Simulation summary

According to r²SCAN+rVV10, RuO4 adsorbed on a full inhibitor layer of benzaldehyde (bound by benzaldehyde → C7H5O* + ½ H2; 2.5 per nm²), less one molecule per cell, on bare (0001) face of ruthenium (supercell area of 1.57 nm²) (remark: the adsorbed precursor has a lower state, perhaps behind a barrier) has a closest O···Ru contact, O of the molecule to Ru of the surface of 1.92 angstrom, a vertical distance of the precursor's Ru above the undisturbed layer's highest heavy atom of 0.5 angstrom and a total Bader charge of the adsorbed molecule of -1.91 e.